Calculated properties

With r2SCAN+rVV10//rev-vdW-DF2, we obtain for decomposition of adsorbed CHCO to adsorbed CH and adsorbed CO on the Mo(111) surface (remark: the same calculation in rev-vdW-DF2 missed its lab check) an activation energy from the adsorbed reactant of 0.55 eV.
With HSE06 on r2SCAN geometries, we obtain for an O atom (bonded to 3 In and 1 Ga; 3.84 Å from the defect) at an O vacancy holding one H (charge +1; as H on metal; the missing O was bonded to 2 In and 2 Zn; nearest metals Zn at 2.0 Å, In at 2.1 Å, In at 2.4 Å, Zn at 2.6 Å and Zn at 3.1 Å) in amorphous In-Ga-Zn oxide (In:Ga:Zn = 3:1:1) (remark: such values missed their lab check; a learned potential made the glass) a ¹⁷O quadrupolar coupling constant C_Q of 3.37 MHz.
With DFT-HSE06, we obtain for the chlorine-on-oxygen substitutional defect in amorphous indium-gallium-zinc oxide (In:Ga:Zn molar ratio of 4:2:3) (E$_F$ at the conduction band edge, referenced to half the total energies of Cl$_2$ and O$_2$) (remark: a learned potential made the glass; not checked against measurements; some of its traps are shallow in r2SCAN, and may ionise in a larger cell) a std. dev. of formation energy over sites, q = -1 of 0.68 eV.
Calculations on an Al atom (in C2H6Al; bonded to 2 C, and to F of the surface) of reacted AlMe3 (split into C2H6AlF (with F from the slab, with no bond to the surface) and CH3 (on Si)) on β-Si3N4(0001) with 6.0 F and 6.0 NH per nm² (at a coverage of 0.67/nm²) with r2SCAN+rVV10 (remark: other products may be lower) yield a r(Al-C) of 1.94 Å, an Al–F(surf) bond length of 1.69 Å and a perpendicular height above the outermost heavy atom of the adsorbate-free substrate of 2.1 Å.
Calculations on one Au atom on free-standing monolayer 1H-MoS2 with two S vacancies, one in each face and as close as they can be, at 2% biaxial tension with rev-vdW-DF2 on r2SCAN+rVV10 geometries (remark: the same calculation in r2SCAN+rVV10 missed its lab check; the top is a crossing of two electronic states) yield a transition-state energy for penetration relative to the free atom of -0.82 eV and a saddle-point energy for permeation through the sheet, relative to an adatom on the pristine sheet of 0.10 eV.
With ωB97X-D3(BJ), we obtain for the transition state of the gas-phase protolysis Rh(C2H4)2(acac) + HCl → Rh(C2H4)2Cl + Hacac (singlet path; Hacac: acetylacetone (enol), acac: acetylacetonate) a forming H–O bond length of 1.22 Å and a Mayer bond order (MBO) of the H–O bond being formed of 0.38.
With r2SCAN+rVV10, we obtain for monoclinic (P21/c) Hf0.5Zr0.5O2 with Lu on 6.25% of the cation sites and compensating vacancies on 1.56% of the O sites (clamped to the polar phase's (111) plane at 0% biaxial strain, in its own lowest orientation, one quasi-random Hf15Zr15Lu2O63 cell) (remark: the monoclinic phase is strongly distorted) a density ρ of 7.922 g/cc and an effective infrared-active mode frequency of 276 1/cm.
Calculations on perovskite-structured BaSnO$_3$ (P4/mmm film in (001) orientation, strained +1% along both in-plane directions) with HSE06 on r2SCAN+rVV10 geometries (remark: not checked against measurements) yield a calculated band gap E$_g$ of 2.44 eV.
Calculations on dissociation of adsorbed SiFCH3 into SiCH3* and F* on Si-terminated NbSi2(10-12) with harmonic transition-state theory on rev-vdW-DF2 (remark: this method missed its lab check on barriers; the surface itself rearranges) yield a base-10 logarithm of the forward reaction rate constant in s⁻¹ at 200 °C of 9.4, a base-10 logarithm of the forward reaction rate constant in s⁻¹ at 300 °C of 10.0, a base-10 logarithm of the forward reaction rate constant in s⁻¹ at 400 °C of 10.4 and a log10 k$_b$ (s⁻¹ per site, unit coverages) at 300 °C of 6.5.
With optB88-vdW//rev-vdW-DF2, we obtain for the surface step cyclo[C(CH$_2$CH$_3$)(SiI$_3$)CHCHCHCH]* → cyclo[C(CH$_2$CH$_3$)(SiI$_2$)CHCHCHCH]* + I* on the Ni-terminated δ-Ni$_2$Si(100) surface, axes b < a < c (remark: not checked against measurements) a ΔE of reaction with adsorbates at infinite separation of -2.49 eV.
Calculations on gaseous V(OMe)4⁺ (singlet, cation of: tetramethoxovanadium) with ωB97X-D3(BJ) yield a V partial atomic charge (Hirshfeld) of 0.73 e and a Hirshfeld charge per OMe ligand of 0.07 e.
Calculations on the aluminum interstitial in anosovite-type tantalum(V) nitride (μ_Al = -2.24 eV referenced to elemental Al) with r2SCAN with HSE06 band edges (remark: a lower state may be missing; not checked against measurements) yield a defect formation energy at the valence band maximum (q = +3) of -2.95 eV and a formation energy with the Fermi level at midgap of 0.46 eV.